PBE0-D3(BJ) gives the gas-phase reaction PdMe2(tmeda) → PdMe2 + tmeda (tmeda: tetramethylethylenediamine) (remark: not checked against measurements) a bond dissociation enthalpy at 298 K of 167.2 kJ/mol and a molar reaction entropy Δ_rS_m at 298 K and 1 bar of 207 J/(mol K).
harmonic free energies on r2SCAN+rVV10//rev-vdW-DF2 predicts that an adlayer of atomic O on Co(0001) (0.85 nm² cell) (remark: not checked against measurements; rough, and ignores reactions; a lower bound, as no denser layer was counted) has a thermodynamic equilibrium coverage (T = 200 °C, p = 10 Pa O$_2$) of 18.8 per nm², a thermodynamic equilibrium coverage (T = 300 °C, p = 10 Pa O$_2$) of 18.8 per nm² and a thermodynamic equilibrium coverage (T = 400 °C, p = 10 Pa O$_2$) of 18.8 per nm².